Simulation summary

1. CuS$_{2}$ (copper disulphide) (Pnma): derived from the RPA on formation and cohesion (on r2SCAN's orbitals) formation energy per S atom by the RPA -0.18 eV
2. ordered In$_{0.5}$Al$_{1.5}$S$_{3}$ (P3$_{1}$): derived from the RPA on formation and cohesion (on r2SCAN's orbitals) formation energy per S atom by the RPA -1.96 eV
3. spinel In$_{5}$CuS$_{8}$: derived from the RPA on formation and cohesion (on r2SCAN's orbitals) formation energy per S atom by the RPA -1.28 eV